Computed values

With vdW-DF3-opt2, we obtain for monoclinic W7Te2S12 (Cm, No. 8) a formation energy of -0.76 eV per atom.